Calculated properties

The recoil ejection of B from the surface of isolated h-BN monolayer (B recoil of 20.46 eV, one trajectory, polar 50° from the outward normal, azimuth random among open directions, B outermost with 3 bonds to surface N atoms, 4.06 nm² cell, 0 K) was studied in r2SCAN molecular dynamics, where its instantaneous Ek of B in the surface-normal direction at 82.53 fs equals 0.08 eV.